Calculated properties

LaMn2GeP in I4mm, tetragonal
functional: r²SCAN
bulk modulus: 74 GPa

Sr2Fe(CN)2 in Ibam, orthorhombic
functional: r2SCAN shifted to the HSE06 gap
refractive index at long wavelengths: 3.11
electronic permittivity: 9.70
refractive index at 589 nm: 3.74
birefringence at long wavelengths: 0.732
birefringence at 589 nm: 1.453
onset of direct absorption at 1 per μm: 1.63 eV

Pd3Cu2In in Cmmm
functional: r²SCAN
nearest neighbours (Pd–Cu): 2.58 Å
nearest neighbours (Pd–In): 2.68 Å

CaMn3Ga4O12 in Im-3, cubic
functional: r2SCAN+U
states at the Fermi level per eV per atom of its element (Ca 3d): 0.048
states at the Fermi level per eV per atom of its element (Mn 3d): 0.40
states at the Fermi level per eV per atom of its element (Ga 4s): 0.002
states at the Fermi level per eV per atom of its element (Ga 4p): 0.007
states at the Fermi level per eV per atom of its element (O 2p): 0.38